Calculated properties

GGA-PBE run on ordered TaAs0.5P0.5 (space group Imm2), (010) surface plane, 3.4 Å thick film finished: EA = 4.74 eV
GGA-PBEsol run on tungsten carbide W6C5 (space group C2/m), (010) surface plane, 9.1 Å thick film finished: density of states within about 0.2 eV of the Fermi energy = 0.471 states/eV per atom
PBE+D3(BJ) run on HfO2 (hafnia) (space group P-3m1), As(O) center, on 1 of 18 sublattice sites finished: lattice parameter a = 3.258 Å, unit cell dimension c = 4.927 Å, average bond length at the dopant site (3 nearest neighbors) = 2.731 Å, ΔV/V (per-atom volumes) = 8.355 %
LDA run on lead tin selenide Pb4SnSe5 (space group I4/mmm), (110) surface plane, 12.1 Å thick film (remark: doubtful: it includes the strain energy of another functional's geometry) finished: surface energy = 0.32 J/m^2
RPBE run on In6Se5S (space group Cm), sheet, 1 layer (remark: doubtful) finished: ionisation energy = 6.01 eV
GGA-PBE run on Ge2N2O (space group Cm), neutral O vacancy, 30-atom cell, from the pure elements finished: defect formation enthalpy ΔH_f = 3.08 eV
MACE-MPA-0 (machine-learned potential) run on AlNbO4 (aluminium niobate) (space group Pbcn), neutral V(O) center (next to 1 Al and 2 Nb), relative to the pure elements, supercell of 48 atoms finished: defect formation enthalpy ΔH_f = 3.24 eV
MACE-MPA-0 (machine-learned potential) run on ordered TiSe0.5S0.5 (space group Imm2), neutral H(i) center, relative to the pure elements, supercell of 32 atoms finished: defect formation enthalpy ΔH_f = -0.32 eV